rVV10 predicts that C2Cl4N3P (space group Cmcm) (at 1.5 gigapascals) (remark: doubtful) has an average electron effective mass of 2.86 m₀. r2SCAN-L predicts that TaCoSi (space group R-3m) (remark: doubtful: the gap is so narrow that the bands may be inverted) has an average electron effective mass of 2.19 m₀. WC predicts that rhombohedral potassium niobium oxide (space group R3m) ((11-20) biaxial strain, ε = -4.5%) has an average electron effective mass of 0.40 m₀. LMBJ predicts that Cs5AgAs2 (space group R-3m) has an average electron effective mass of 0.51 m₀.